Relaxed structures from a DFT study of interstitial H at the Σ3 (112)[1-10] symmetric tilt grain boundary in diamond-cubic Si

They can include metastable forms and reference structures, such as a clean host or a free molecule. Learned potentials proposed many of the starting structures, and made any amorphous part.

A periodic cell (HSi224, net moment 1 μB), relaxed in r2SCAN:
225
Lattice="11.549 9.4297 0 -3.8497 9.4297 0 0 0 31.8957" pbc="T T T"
Si -2.775 10.255 0.09
Si 0.864 10.252 0.09
Si 4.924 10.255 0.09
Si 8.562 10.252 0.089
Si 2.892 11.471 0.446
Si 10.591 11.47 0.446
Si -0.954 11.707 0.5
Si 6.744 11.707 0.498
Si 0.897 6.322 1.685
Si 4.882 6.324 1.68
Si -2.183 8.617 1.719
Si 0.27 8.619 1.73
Si 5.515 8.618 1.721
Si 7.968 8.619 1.73
Si 4.746 15.752 1.684
Si 8.732 15.753 1.679
Si -0.964 2.995 2.672
Si 2.891 3.182 2.696
Si 2.891 5.58 2.738
Si 2.885 12.425 2.673
Si 6.74 12.611 2.694
Si 6.741 15.009 2.737
Si -0.963 5.375 2.778
Si 2.886 14.805 2.778
Si 0.989 2.335 3.813
Si 0.936 11.763 3.827
Si 4.838 11.764 3.812
Si 8.635 11.763 3.824
Si -2.807 9.409 3.86
Si 0.877 9.407 3.885
Si 4.889 9.409 3.862
Si 8.578 9.407 3.885
Si 2.893 8.632 4.899
Si 6.748 18.062 4.895
Si -0.968 6.22 4.992
Si 6.731 6.22 4.993
Si 2.889 6.276 4.98
Si 6.739 15.706 4.979
Si -0.978 8.59 5.08
Si 6.721 8.59 5.078
Si 0.963 3.115 6.024
Si 0.955 12.539 6.044
Si 4.813 12.544 6.023
Si 8.653 12.539 6.041
Si 0.969 5.467 6.088
Si 4.801 5.463 6.103
Si 4.819 14.895 6.088
Si 8.65 14.894 6.102
Si -0.977 11.747 7.137
Si 6.724 11.747 7.136
Si 2.894 11.761 7.128
Si 10.591 11.763 7.126
Si 2.901 9.401 7.162
Si 10.611 9.402 7.156
Si -0.985 9.387 7.282
Si 6.715 9.387 7.279
Si 0.964 6.249 8.309
Si 4.802 6.237 8.331
Si 0.982 8.598 8.291
Si 8.692 8.598 8.27
Si 4.814 15.678 8.308
Si 8.651 15.668 8.33
Si -2.913 8.588 8.388
Si 4.781 8.587 8.378
Si -0.957 3.117 9.335
Si 2.865 3.112 9.342
Si 2.897 12.543 9.337
Si 6.716 12.543 9.34
Si -0.958 5.483 9.442
Si 2.892 14.909 9.443
Si 2.872 5.477 9.451
Si 6.723 14.908 9.451
Si 0.949 2.26 10.409
Si 0.958 11.725 10.362
Si 4.805 11.692 10.414
Si 8.657 11.731 10.366
Si 0.972 9.382 10.501
Si 8.689 9.386 10.469
Si 4.789 9.358 10.634
Si -2.901 9.357 10.652
Si -0.943 6.274 11.687
Si 2.844 6.282 11.691
Si 6.762 6.276 11.687
Si 6.812 8.639 11.676
Si 6.697 15.713 11.691
Si -0.895 8.639 11.75
Si 2.813 8.646 11.775
Si 10.513 8.647 11.77
Si 0.945 12.606 12.491
Si 8.635 12.602 12.504
Si 0.94 2.989 12.594
Si 4.803 12.418 12.604
Si 0.952 5.351 12.733
Si 4.799 5.496 12.706
Si 4.808 14.781 12.737
Si 8.647 14.926 12.715
Si 2.939 2.399 13.704
Si 6.795 11.815 13.739
Si 2.796 11.851 13.719
Si 10.487 11.855 13.728
Si 7.416 9.512 13.817
Si -0.284 9.55 13.909
Si 2.179 9.563 13.916
Si 9.874 9.561 13.912
Si 4.761 5.36 15.049
Si 0.952 5.274 15.07
Si 4.827 14.68 15.074
Si 8.643 14.87 15.067
Si -1.022 4.044 15.474
Si 2.892 3.975 15.467
Si 6.792 13.432 15.485
Si 2.835 13.455 15.474
Si 6.768 8.273 15.708
Si -0.87 8.62 16.035
Si 2.757 8.61 16.025
Si 10.442 8.64 16.044
Si 4.735 7.306 16.349
Si 8.668 7.128 16.438
Si 0.943 7.155 16.446
Si -2.909 7.417 16.396
H 6.851 9.626 16.734
Si 2.956 3.115 17.641
Si -1.017 3.163 17.643
Si 2.828 12.551 17.632
Si -0.261 10.25 17.688
Si 2.199 10.252 17.675
Si 9.915 10.296 17.71
Si 6.816 12.697 17.707
Si 7.524 10.497 17.938
Si 4.822 6.449 18.615
Si 8.689 15.94 18.64
Si 0.975 3.881 18.702
Si 4.822 4.069 18.729
Si 0.968 6.277 18.654
Si 4.788 13.344 18.724
Si 4.794 15.73 18.661
Si 8.704 13.576 18.765
Si -0.914 7.143 19.797
Si 2.874 7.12 19.764
Si 6.753 7.151 19.778
Si 2.824 9.474 19.824
Si 10.526 9.483 19.846
Si 6.716 16.56 19.771
Si -0.858 9.489 19.858
Si 6.819 9.504 19.929
Si 0.973 0.823 20.879
Si 0.967 3.18 20.945
Si 4.794 10.272 20.896
Si 0.998 10.302 21.046
Si 4.809 12.625 20.957
Si 0.979 12.668 20.951
Si 8.68 12.675 20.963
Si 8.703 10.305 21.078
Si 2.888 3.985 22.049
Si -0.947 6.347 22.007
Si 2.894 6.337 21.977
Si 6.745 6.36 21.998
Si 6.739 15.772 21.982
Si -0.94 3.994 22.075
Si 2.898 13.435 22.071
Si 6.738 13.421 22.056
Si -2.889 7.118 23.09
Si 0.985 7.135 23.096
Si 4.806 7.122 23.091
Si 8.679 7.138 23.097
Si -2.895 9.478 23.142
Si 4.792 9.482 23.149
Si 0.995 9.494 23.245
Si 8.703 9.495 23.271
Si -0.945 3.21 24.3
Si 2.89 3.196 24.271
Si -0.972 10.277 24.259
Si 6.724 10.278 24.261
Si 2.897 12.645 24.296
Si 6.739 12.627 24.274
Si 2.914 10.295 24.366
Si 10.628 10.291 24.373
Si 0.988 6.331 25.299
Si 4.803 6.328 25.297
Si 4.833 15.762 25.298
Si 8.653 15.755 25.296
Si 0.984 3.967 25.417
Si 4.807 3.961 25.408
Si 4.829 13.397 25.416
Si 8.66 13.388 25.407
Si -0.957 7.14 26.32
Si 6.741 7.141 26.322
Si 2.896 7.183 26.373
Si 6.745 16.611 26.371
Si -0.969 9.481 26.464
Si 6.727 9.483 26.466
Si 2.902 9.514 26.624
Si 10.608 9.512 26.628
Si 0.935 12.58 27.647
Si 8.636 12.579 27.647
Si 1.003 3.15 27.653
Si -2.806 10.217 27.744
Si 0.893 10.216 27.719
Si 4.889 10.218 27.741
Si 8.593 10.216 27.717
Si 4.85 12.581 27.652
Si -0.956 6.249 28.446
Si 6.742 6.25 28.447
Si 2.895 6.441 28.554
Si 6.744 15.869 28.553
Si -0.956 3.93 28.667
Si 2.895 4.082 28.691
Si 2.892 13.361 28.667
Si 6.744 13.51 28.689
Si -2.803 7.01 29.674
Si 0.892 7.009 29.674
Si 4.896 7.01 29.676
Si 4.741 16.439 29.674
Si -2.183 9.297 29.884
Si 0.279 9.297 29.876
Si 5.513 9.298 29.882
Si 7.976 9.298 29.873
Si -0.957 4.003 31.015
Si 2.893 4.157 31.026
Si 2.892 13.434 31.016
Si 6.742 13.586 31.025
Si 0.921 5.404 31.427
Si 4.864 5.404 31.425
Si 4.771 14.834 31.426
Si 8.713 14.833 31.424

A periodic cell (HSi224, net moment 1 μB), relaxed in r2SCAN:
225
Lattice="11.549 9.4297 0 -3.8497 9.4297 0 0 0 31.8957" pbc="T T T"
Si -2.783 10.231 0.076
Si 0.855 10.227 0.075
Si 4.916 10.231 0.077
Si 8.553 10.227 0.074
Si 2.883 11.446 0.433
Si 10.582 11.445 0.432
Si -0.963 11.683 0.487
Si 6.736 11.683 0.487
Si 0.89 6.298 1.673
Si 4.875 6.299 1.669
Si -2.192 8.594 1.709
Si 0.263 8.595 1.719
Si 5.508 8.595 1.711
Si 7.962 8.595 1.719
Si 4.74 15.728 1.672
Si 8.724 15.729 1.668
Si -0.97 2.969 2.659
Si 2.886 3.157 2.685
Si 2.885 5.556 2.728
Si 2.88 12.4 2.661
Si 6.735 12.587 2.685
Si 6.734 14.986 2.728
Si -0.97 5.348 2.764
Si 2.881 14.781 2.766
Si 0.983 2.309 3.801
Si 0.932 11.738 3.816
Si 4.833 11.741 3.804
Si 8.631 11.739 3.816
Si -2.816 9.384 3.852
Si 0.874 9.382 3.876
Si 4.885 9.385 3.855
Si 8.572 9.383 3.876
Si 2.89 8.609 4.896
Si 6.738 18.039 4.894
Si -0.973 6.191 4.978
Si 6.729 6.196 4.981
Si 2.886 6.252 4.97
Si 6.735 15.682 4.97
Si -0.984 8.56 5.064
Si 6.717 8.566 5.072
Si 0.961 3.089 6.012
Si 0.954 12.514 6.033
Si 4.811 12.523 6.016
Si 8.653 12.515 6.033
Si 0.965 5.442 6.077
Si 4.799 5.439 6.09
Si 4.816 14.875 6.081
Si 8.646 14.87 6.093
Si -0.978 11.71 7.116
Si 2.893 11.741 7.124
Si 6.722 11.724 7.127
Si 10.591 11.741 7.122
Si 2.902 9.38 7.162
Si 10.599 9.381 7.159
Si -0.991 9.353 7.264
Si 6.712 9.364 7.273
Si 0.964 6.224 8.298
Si 4.804 6.213 8.319
Si 0.977 8.575 8.278
Si 8.679 8.582 8.289
Si 8.65 15.646 8.322
Si 4.815 15.661 8.302
Si -2.92 8.566 8.38
Si 4.785 8.564 8.383
Si -0.951 3.097 9.33
Si 2.866 3.068 9.317
Si 2.899 12.527 9.334
Si 6.719 12.521 9.33
Si 2.876 5.426 9.419
Si -0.957 5.464 9.434
Si 2.894 14.894 9.435
Si 6.722 14.888 9.446
Si 0.955 2.239 10.409
Si 0.959 11.706 10.356
Si 4.81 11.669 10.405
Si 8.66 11.717 10.36
Si 0.965 9.359 10.486
Si 8.672 9.374 10.498
Si -2.913 9.336 10.643
Si 4.795 9.332 10.649
Si 2.86 6.21 11.652
Si -0.934 6.266 11.676
Si 6.768 6.276 11.676
Si -0.906 8.628 11.735
Si 2.805 8.557 11.723
Si 6.697 15.697 11.685
Si 6.808 8.64 11.753
Si 10.506 8.633 11.777
Si 0.95 12.591 12.492
Si 8.66 12.61 12.487
Si 0.959 2.978 12.596
Si 4.828 12.403 12.595
Si 0.96 5.336 12.724
Si 4.825 5.482 12.704
Si 4.798 14.766 12.728
Si 8.657 14.927 12.707
Si 2.805 11.636 13.535
Si -0.889 11.831 13.725
Si 6.824 11.841 13.723
Si 10.504 11.849 13.717
Si 2.152 9.408 13.85
Si -0.299 9.527 13.897
Si 7.429 9.552 13.915
Si 9.895 9.561 13.924
H 2.788 12.272 14.947
Si 0.965 5.276 15.065
Si 4.757 5.486 15.054
Si 4.875 14.759 15.061
Si 8.664 14.86 15.059
Si -1.007 4.029 15.468
Si 2.93 4.017 15.476
Si 6.796 13.448 15.476
Si 2.859 13.904 15.817
Si -0.864 8.603 16.03
Si 2.763 8.632 16.02
Si 6.842 8.609 16.03
Si 10.499 8.644 16.042
Si 0.961 7.156 16.442
Si 8.687 7.186 16.447
Si -2.89 7.393 16.392
Si 4.787 7.426 16.39
Si -1.035 3.129 17.63
Si 2.945 3.117 17.638
Si 2.165 10.283 17.634
Si 6.799 12.541 17.635
Si -0.282 10.25 17.67
Si 7.436 10.246 17.673
Si 9.894 10.265 17.672
Si 2.808 12.593 17.706
Si 0.958 6.262 18.642
Si 4.808 6.449 18.61
Si 4.808 15.688 18.631
Si 8.656 15.875 18.621
Si 0.954 3.866 18.689
Si 4.822 13.299 18.714
Si 8.655 13.497 18.727
Si 4.781 4.075 18.766
Si -0.941 7.103 19.771
Si 2.858 7.12 19.753
Si 6.76 7.1 19.764
Si -0.886 9.459 19.83
Si 2.799 9.477 19.785
Si 6.817 9.456 19.83
Si 10.508 9.463 19.814
Si 6.704 16.539 19.76
Si 4.798 10.232 20.843
Si 0.952 0.804 20.855
Si 0.955 3.16 20.93
Si 4.815 12.587 20.945
Si 8.66 12.643 20.941
Si 0.971 10.277 21.022
Si 8.671 10.273 21.028
Si 0.945 12.645 20.966
Si -0.963 6.321 21.988
Si 2.877 6.326 21.964
Si 6.736 6.323 21.983
Si 6.73 13.397 22.048
Si 6.73 15.749 21.969
Si -0.959 3.967 22.051
Si 2.862 3.974 22.051
Si 2.891 13.397 22.053
Si 0.966 7.111 23.083
Si 4.798 7.094 23.073
Si 8.666 7.109 23.081
Si -2.912 9.455 23.118
Si 4.785 9.454 23.11
Si 8.648 16.524 23.076
Si 0.978 9.47 23.223
Si 8.676 9.469 23.228
Si -0.989 10.256 24.238
Si 6.707 10.253 24.237
Si -0.962 3.184 24.279
Si 2.87 3.176 24.265
Si 2.905 10.265 24.336
Si 10.604 10.264 24.339
Si 2.887 12.615 24.279
Si 6.728 12.602 24.263
Si 0.971 6.307 25.285
Si 4.791 6.302 25.28
Si 4.821 15.736 25.284
Si 8.641 15.731 25.282
Si 0.962 3.942 25.406
Si 4.796 3.935 25.391
Si 4.816 13.371 25.401
Si 8.648 13.364 25.394
Si -0.971 7.116 26.309
Si 6.728 7.115 26.307
Si 2.884 7.156 26.356
Si -0.984 9.459 26.445
Si 6.714 9.457 26.444
Si 6.733 16.585 26.357
Si 2.891 9.487 26.599
Si 10.591 9.487 26.602
Si 0.987 3.126 27.641
Si 0.925 12.556 27.631
Si 4.839 12.556 27.638
Si 8.625 12.555 27.634
Si -2.822 10.193 27.723
Si 0.881 10.191 27.698
Si 4.876 10.193 27.722
Si 8.579 10.191 27.698
Si -0.968 6.225 28.434
Si 6.731 6.225 28.433
Si 2.883 6.416 28.54
Si 6.732 15.845 28.54
Si -0.969 3.906 28.657
Si 2.883 4.056 28.676
Si 2.881 13.336 28.654
Si 6.732 13.486 28.676
Si -2.815 6.986 29.662
Si 0.881 6.984 29.661
Si 4.885 6.986 29.662
Si 4.73 16.414 29.66
Si -2.196 9.273 29.866
Si 0.268 9.274 29.857
Si 5.501 9.274 29.866
Si 7.965 9.274 29.857
Si -0.967 3.98 31.005
Si 2.884 4.133 31.013
Si 2.883 13.409 31.003
Si 6.732 13.562 31.012
Si 0.912 5.38 31.414
Si 4.854 5.38 31.413
Si 4.761 14.81 31.413
Si 8.703 14.81 31.413

A periodic cell (HSi224, net moment 1 μB), relaxed in r2SCAN:
225
Lattice="11.549 9.4297 0 -3.8497 9.4297 0 0 0 31.8957" pbc="T T T"
Si -2.772 10.257 0.066
Si 0.867 10.254 0.061
Si 4.928 10.258 0.067
Si 8.568 10.255 0.06
Si 2.896 11.471 0.426
Si 10.595 11.472 0.424
Si -0.951 11.707 0.476
Si 6.75 11.708 0.475
Si 0.907 6.332 1.66
Si 4.892 6.332 1.658
Si -2.175 8.625 1.695
Si 0.278 8.628 1.704
Si 5.53 8.625 1.693
Si 7.981 8.627 1.701
Si 4.757 15.761 1.659
Si 8.741 15.762 1.655
Si -0.952 3.008 2.646
Si 2.899 12.438 2.649
Si 2.904 3.195 2.667
Si 2.902 5.593 2.714
Si 6.754 12.626 2.666
Si 6.751 15.023 2.713
Si -0.952 5.388 2.754
Si 2.899 14.818 2.757
Si 1.003 2.351 3.784
Si -2.795 9.427 3.833
Si 4.914 9.428 3.829
Si 0.95 11.782 3.8
Si 4.855 11.783 3.787
Si 8.648 11.781 3.798
Si 0.896 9.426 3.854
Si 8.593 9.426 3.852
Si 2.921 8.656 4.857
Si 6.757 18.087 4.868
Si -0.951 6.243 4.966
Si 6.75 6.244 4.969
Si 2.907 6.3 4.953
Si -0.961 8.613 5.048
Si 6.755 15.731 4.952
Si 6.742 8.614 5.053
Si 0.983 3.141 5.991
Si 0.976 12.568 6.013
Si 4.838 12.576 5.994
Si 8.672 12.569 6.011
Si 0.988 5.492 6.061
Si 4.819 5.492 6.078
Si 4.84 14.928 6.067
Si 8.667 14.923 6.076
Si -0.939 2.368 7.094
Si 2.946 9.438 7.109
Si 10.619 9.438 7.126
Si -0.955 11.778 7.103
Si 2.919 11.798 7.095
Si 6.746 11.78 7.112
Si -0.959 9.419 7.244
Si 6.743 9.421 7.251
Si 1.031 8.633 8.211
Si 0.989 6.286 8.278
Si 4.826 6.276 8.306
Si -2.899 8.627 8.338
Si 8.709 8.64 8.269
Si 4.84 15.72 8.289
Si 8.67 15.707 8.302
Si 4.816 8.626 8.352
Si -0.934 3.166 9.297
Si 2.894 3.154 9.303
Si 2.927 12.592 9.3
Si 6.743 12.583 9.315
Si -0.937 5.529 9.413
Si 2.896 5.516 9.425
Si 6.768 5.529 9.419
Si 6.748 14.947 9.434
Si 0.99 11.775 10.321
Si 8.688 11.78 10.343
Si 0.973 2.316 10.367
Si 1.038 9.431 10.403
Si 4.83 11.733 10.383
Si 8.708 9.437 10.479
Si -2.898 9.414 10.585
Si 4.836 9.398 10.613
Si -0.857 8.701 11.569
Si -0.922 6.336 11.655
Si 2.875 6.323 11.665
Si 6.796 6.339 11.662
Si 2.852 8.684 11.717
Si 6.842 8.698 11.724
Si 6.726 15.755 11.677
Si 10.544 8.689 11.756
Si 0.998 12.682 12.442
Si 0.954 3.058 12.549
Si 8.682 12.657 12.478
Si 4.834 12.47 12.568
Si 0.966 5.415 12.71
Si 4.84 5.566 12.687
Si 4.83 14.829 12.716
Si 8.68 14.981 12.709
Si -0.136 9.753 13.54
Si 2.972 2.529 13.638
Si 2.833 11.906 13.685
Si 6.828 11.883 13.694
Si 10.525 11.878 13.703
Si 2.237 9.611 13.853
Si 7.44 9.592 13.898
Si 9.912 9.586 13.913
H -0.887 8.948 14.816
Si 4.81 5.459 15.041
Si 0.948 5.296 15.053
Si 4.815 14.73 15.057
Si 8.661 14.864 15.066
Si -1.009 4.034 15.469
Si 2.93 4.055 15.454
Si 2.842 13.487 15.454
Si 6.779 13.467 15.462
Si 2.729 8.635 16.003
Si 6.821 8.63 16.011
Si 10.455 8.617 16.04
Si 8.633 7.17 16.437
Si 4.78 7.42 16.371
Si -0.963 8.487 16.373
Si 0.95 7.141 16.469
Si -2.984 7.32 16.494
Si -1.045 3.112 17.624
Si 2.932 3.128 17.614
Si 6.786 12.54 17.618
Si 2.801 12.551 17.604
Si 7.414 10.246 17.67
Si 9.868 10.248 17.672
Si -0.284 10.274 17.74
Si 2.164 10.257 17.663
Si 4.792 6.447 18.602
Si 4.786 15.682 18.633
Si 0.944 3.845 18.691
Si 4.797 4.065 18.711
Si 0.952 6.236 18.661
Si 4.792 13.282 18.674
Si 8.642 13.452 18.744
Si 8.614 15.815 18.689
Si -0.957 7.09 19.778
Si 2.85 7.097 19.764
Si 6.741 7.096 19.764
Si 10.495 9.444 19.814
Si 2.794 9.452 19.804
Si 6.805 9.451 19.828
Si 6.669 16.517 19.79
Si -0.891 9.451 19.875
Si 4.79 10.223 20.847
Si 0.935 0.789 20.868
Si 0.947 3.144 20.93
Si 0.954 12.638 20.929
Si 4.795 12.58 20.918
Si 8.662 10.25 21.036
Si 0.974 10.266 21.044
Si 8.653 12.614 20.952
Si 2.868 3.957 22.032
Si -0.969 6.31 21.994
Si 2.874 6.31 21.971
Si 6.726 6.314 21.982
Si 2.884 13.39 22.043
Si 6.713 13.381 22.036
Si 6.708 15.734 21.99
Si -0.965 3.956 22.051
Si 0.963 7.104 23.084
Si 4.793 7.089 23.075
Si 8.65 7.097 23.096
Si -2.921 9.443 23.126
Si 4.781 9.449 23.113
Si 8.639 16.513 23.078
Si 0.981 9.463 23.24
Si 8.67 9.454 23.236
Si -0.993 10.25 24.237
Si 6.703 10.248 24.238
Si -0.965 3.179 24.277
Si 2.873 3.17 24.252
Si 2.906 10.263 24.344
Si 10.598 10.259 24.343
Si 2.884 12.612 24.273
Si 6.719 12.597 24.256
Si 0.971 6.306 25.284
Si 4.79 6.301 25.28
Si 4.813 15.732 25.294
Si 8.638 15.729 25.282
Si 0.965 3.94 25.396
Si 4.795 3.934 25.385
Si 4.812 13.368 25.399
Si 8.643 13.362 25.386
Si -0.972 7.119 26.302
Si 6.723 7.119 26.31
Si 2.883 7.16 26.352
Si -0.985 9.461 26.443
Si 6.712 9.461 26.445
Si 6.73 16.588 26.352
Si 2.894 9.491 26.603
Si 10.589 9.489 26.603
Si 0.992 3.134 27.634
Si 0.927 12.562 27.627
Si 4.839 12.562 27.637
Si 8.625 12.561 27.628
Si -2.821 10.2 27.719
Si 0.882 10.199 27.692
Si 4.878 10.199 27.724
Si 8.58 10.198 27.693
Si -0.965 6.237 28.428
Si 6.731 6.236 28.434
Si 2.887 6.427 28.535
Si 6.735 15.856 28.535
Si -0.966 3.918 28.647
Si 2.882 13.347 28.65
Si 2.886 4.067 28.67
Si 6.735 13.496 28.67
Si -2.811 7.002 29.654
Si 0.884 7 29.651
Si 4.887 7.002 29.66
Si 4.734 16.429 29.653
Si -2.191 9.289 29.861
Si 0.273 9.289 29.851
Si 5.508 9.288 29.864
Si 7.972 9.288 29.852
Si -0.958 4.002 30.995
Si 2.892 4.155 31.005
Si 2.89 13.43 30.998
Si 6.741 13.584 31.004
Si 0.92 5.402 31.406
Si 4.862 5.4 31.409
Si 4.77 14.83 31.407
Si 8.712 14.831 31.405

A periodic cell (HSi224, net moment 1 μB), relaxed in r2SCAN:
225
Lattice="11.549 9.4297 0 -3.8497 9.4297 0 0 0 31.8957" pbc="T T T"
Si -1.076 10.947 0.42
Si 6.622 10.947 0.424
Si 2.984 10.951 0.423
Si 10.685 10.95 0.419
Si 0.956 2.973 0.831
Si 0.952 12.167 0.781
Si 8.652 12.166 0.778
Si 4.805 12.403 0.833
Si -1.039 7.021 2.016
Si 2.945 7.022 2.012
Si 6.659 7.021 2.018
Si 6.796 16.451 2.011
Si -1.667 9.318 2.065
Si 3.578 9.317 2.057
Si 6.032 9.318 2.068
Si 11.277 9.317 2.055
Si 0.955 3.882 3.027
Si 0.95 13.125 3.007
Si 8.65 13.125 3.005
Si 4.805 13.312 3.029
Si 4.8 6.076 3.113
Si 0.955 6.28 3.072
Si 8.65 15.505 3.111
Si 4.805 15.711 3.072
Si -0.946 3.037 4.146
Si 2.904 12.467 4.148
Si 2.85 3.036 4.16
Si -1.056 10.11 4.221
Si 2.955 10.111 4.199
Si 6.643 10.11 4.224
Si 10.654 10.111 4.197
Si 6.701 12.466 4.161
Si 0.96 9.337 5.24
Si 8.66 9.338 5.241
Si 4.797 6.925 5.327
Si 0.955 6.98 5.314
Si 4.806 16.411 5.314
Si 8.647 16.355 5.326
Si -2.913 9.295 5.416
Si 4.787 9.295 5.418
Si -0.969 3.822 6.357
Si 2.872 3.816 6.376
Si -0.964 6.173 6.424
Si 2.867 6.171 6.438
Si 6.736 6.173 6.423
Si 6.723 13.247 6.377
Si 2.881 13.251 6.358
Si 6.717 15.602 6.438
Si 0.942 3.026 7.471
Si 0.973 10.111 7.505
Si 8.672 10.113 7.507
Si 0.961 12.472 7.463
Si 4.793 12.456 7.471
Si 8.662 12.474 7.465
Si -2.918 10.096 7.617
Si 4.783 10.096 7.619
Si -0.966 6.96 8.645
Si 6.734 6.96 8.643
Si -0.95 9.309 8.625
Si 6.751 9.309 8.629
Si 2.871 6.949 8.667
Si 2.855 9.298 8.728
Si 10.554 9.302 8.73
Si 6.721 16.381 8.667
Si 0.937 3.825 9.675
Si 0.967 13.258 9.67
Si 4.79 13.255 9.674
Si 8.666 13.261 9.672
Si 0.943 6.19 9.79
Si 4.813 6.196 9.777
Si 4.793 15.62 9.787
Si 8.661 15.629 9.78
Si 2.879 3.011 10.696
Si 2.877 12.402 10.74
Si 6.731 12.44 10.698
Si -0.975 2.98 10.751
Si -0.956 10.098 10.832
Si 6.746 10.098 10.838
Si 2.87 10.071 10.991
Si 10.566 10.077 10.994
Si 0.92 6.998 12.03
Si 4.838 6.997 12.019
Si 4.771 16.43 12.026
Si 8.681 16.433 12.023
Si -2.822 9.368 12.087
Si 0.883 9.361 12.108
Si 4.88 9.361 12.09
Si 8.583 9.364 12.118
Si 2.878 3.894 12.825
Si 6.729 13.322 12.827
Si -0.975 3.718 12.936
Si 2.881 13.135 12.923
Si 2.882 6.213 13.039
Si 6.725 15.64 13.041
Si -0.977 6.08 13.076
Si 6.73 6.067 13.064
Si 0.881 12.558 14.043
Si 4.877 12.554 14.046
Si 1.026 3.145 14.056
Si 8.577 12.569 14.06
Si -2.21 10.282 14.247
Si 0.257 10.277 14.249
Si 5.495 10.269 14.252
Si 7.96 10.278 14.266
Si -0.982 6.029 15.417
Si 6.733 5.987 15.4
Si 2.89 6.115 15.386
Si 6.71 15.538 15.388
Si 4.772 4.728 15.789
Si 0.982 4.759 15.803
Si 4.838 14.145 15.805
Si 8.609 14.176 15.812
Si -2.813 9.299 16.342
Si 0.894 9.298 16.335
Si 4.912 9.316 16.369
Si 8.548 9.318 16.373
Si 2.904 8.064 16.706
Si 6.72 17.493 16.694
Si -0.966 7.911 16.813
Si 6.73 7.864 16.778
H 10.702 10.972 17.907
Si 0.945 13.268 17.947
Si 0.658 1.53 17.997
Si 0.982 3.866 17.965
Si 0.769 10.947 17.988
Si 5.491 10.947 18.022
Si 7.952 10.957 18.013
Si 4.87 13.245 17.967
Si 8.586 13.258 17.967
Si 2.885 7.103 18.934
Si 6.72 16.573 18.943
Si -0.992 4.621 19.038
Si 2.894 4.709 19.043
Si -0.996 7.006 19.005
Si 6.735 6.982 18.986
Si 2.903 14.025 19.036
Si 6.726 14.194 19.061
Si -2.905 7.821 20.122
Si 0.946 7.788 20.094
Si 4.819 7.795 20.106
Si 8.632 7.82 20.103
Si 0.936 10.141 20.156
Si -2.899 10.169 20.198
Si 4.877 10.152 20.177
Si 8.573 10.171 20.164
Si 2.891 10.933 21.234
Si -0.986 3.875 21.272
Si 2.885 3.909 21.267
Si 10.533 10.946 21.263
Si -0.962 10.974 21.282
Si 2.878 13.292 21.27
Si 6.725 13.342 21.277
Si 6.732 10.97 21.373
Si 0.954 7.015 22.308
Si 4.804 7.021 22.326
Si 4.798 16.453 22.311
Si 8.642 16.458 22.334
Si 0.946 4.663 22.371
Si 4.811 4.667 22.387
Si 4.794 14.101 22.381
Si 8.649 14.104 22.396
Si -0.965 7.813 23.411
Si 2.869 7.797 23.42
Si 6.734 7.813 23.423
Si 6.708 17.235 23.428
Si -0.961 10.175 23.511
Si 2.865 10.158 23.485
Si 10.532 10.166 23.505
Si 6.742 10.173 23.577
Si 0.936 1.528 24.572
Si 0.948 3.878 24.593
Si 4.783 10.96 24.6
Si 0.955 13.318 24.615
Si 4.795 13.31 24.602
Si 8.649 13.324 24.625
Si 0.958 10.968 24.663
Si 8.654 10.975 24.71
Si -0.959 7.017 25.618
Si 2.861 7.008 25.626
Si 6.738 7.013 25.627
Si 6.706 16.441 25.631
Si 2.866 4.641 25.731
Si -0.963 4.65 25.735
Si 2.883 14.077 25.741
Si 6.712 14.075 25.74
Si -2.899 7.825 26.648
Si 4.798 7.825 26.652
Si 0.951 7.864 26.696
Si 8.647 7.867 26.704
Si -2.906 10.167 26.783
Si 4.789 10.166 26.802
Si 0.953 10.196 26.933
Si 8.652 10.197 26.964
Si -0.94 3.84 27.976
Si 2.844 3.836 27.974
Si -1.048 10.902 28.043
Si 2.906 13.267 27.981
Si 6.692 13.268 27.981
Si 2.941 10.904 28.063
Si 6.647 10.904 28.06
Si 10.651 10.905 28.061
Si 4.8 6.938 28.779
Si 8.652 16.369 28.776
Si 0.951 7.129 28.881
Si 8.649 7.129 28.887
Si 4.799 4.619 28.998
Si 0.953 4.769 29.018
Si 8.651 14.05 28.996
Si 4.799 14.199 29.022
Si -1.05 7.7 30.003
Si 2.952 7.701 30.004
Si 6.646 7.701 30.007
Si 6.804 17.132 30.003
Si -1.661 9.989 30.203
Si 3.564 9.99 30.212
Si 6.029 9.989 30.212
Si 11.274 9.99 30.208
Si 4.801 4.697 31.348
Si 8.653 14.127 31.346
Si 0.953 4.85 31.355
Si 4.802 14.281 31.358
Si -1.018 6.099 31.758
Si 2.923 6.098 31.757
Si 6.68 6.099 31.761
Si 6.774 15.528 31.755
